Computed values

Within HSE06, silicon-site tin (Sn_Si) in Y2Pd5Si2 in P4/mmm (substitution level 1/8) (remark: doubtful: it includes the strain energy of another functional's geometry) is found to have a substitution energy E_sub of 1.13 eV.
Carbon-site fluorine (F_C) in tetragonal YC2 (substitution level 1/16) was studied in MS-PBEl (remark: doubtful: it includes the strain energy of another functional's geometry), where its substitution energy E_sub equals -2.02 eV.